Calculated properties

compound & symmetry & case & method & result \\
\hline
(001) Y2Ni2In surface & Cmmm, #65 & terminated by a half layer of Y over Ni2In & r2SCAN & change in distance of the outermost Y atoms from the slab midplane on relaxation -0.22 Å \\
(102) BiAuOTe surface & P4/nmm, #129 & terminated by AuO over Te & r2SCAN & change in distance of the outermost O atoms from the slab midplane on relaxation -0.33 Å; change in distance of the outermost Au atoms from the slab midplane on relaxation -1.22 Å \\